Simulation summary

NiTa₇ (Im3̄m), (110)-plane biaxial strain: +2.25%; PBEsol; volume 17.1 Å³/atom